First-principles data

* ordered In0.5Al0.5 (Fd-3m): PET-OMat-S (machine-learned potential) (remark: without LO-TO splitting) top optical phonon 133 cm-1
* L12 TiPd3, ε_[001] = +1.6%, uniaxial: r2SCAN resistivity times mean free path, ρλ (along c) 31.29 10⁻¹⁶ Ω m², energy relative to the unstrained cell 2.013 meV/atom, uniaxial stress, positive in tension 2.812 GPa
* Cd2AuSn (F-43m): PBEsol density of states within about 0.2 eV of the Fermi level 0.494 states/eV per atom, mean Fermi velocity 11.26 10⁵ m/s
* cristobalite-type BPO4 (I-4), biaxially strained by +1.5% in the (001) plane: LDA energy relative to the unstrained cell 1.167 meV/atom, mean in-plane stress, positive in tension 1.213 GPa